{"formula": "C", "sg": "Fd-3m", "case": "Pt on C's site", "xc": "DFT (r2SCAN)", "d_min(Pt–C), q = +2 [angstrom]": 1.84, "displacement of Pt from the lattice site in charge state +2 [angstrom]": 0.02, "d_min(Pt–C), q = +1 [angstrom]": 1.84, "displacement of Pt from the lattice site in charge state +1 [angstrom]": 0.08, "d_min(Pt–C), q = 0 [angstrom]": 1.83, "displacement of Pt from the lattice site in charge state 0 [angstrom]": 0.21}
{"formula": "4H-CSi", "sg": "P63mc", "case": "platinum substituting for silicon (PtSi), on the 2b site with 4 C neighbours at a mean 1.89 Å", "xc": "DFT (r2SCAN)", "d_min(Pt–C), q = +1 [angstrom]": 2.03, "displacement of Pt from the lattice site in charge state +1 [angstrom]": 0.04, "d_min(Pt–C), q = 0 [angstrom]": 2.04, "displacement of Pt from the lattice site in charge state 0 [angstrom]": 0.02, "d_min(Pt–C), q = -1 [angstrom]": 2.09, "displacement of Pt from the lattice site in charge state -1 [angstrom]": 0.01}